Compound  System  Method  Shortest Ag-Cu distance from the solute [Å]  Bader charge of the Ag solute [e]  Voronoi volume of the Ag solute [Å³]
Ag-doped Σ7 (321)[-111] symmetric tilt grain boundary in fcc Cu  most stable site, one solute atom per 0.96 nm²  r2SCAN meta-GGA  2.57  -0.07  14.2